Simulation summary

Calculations on TaIrGe in F-43m with WC yield an electron effective mass of 0.27 electron masses. Calculations on K2NaLiZn2Te4 in #21 with PBEsol+D3 yield an electron effective mass of 0.16 electron masses.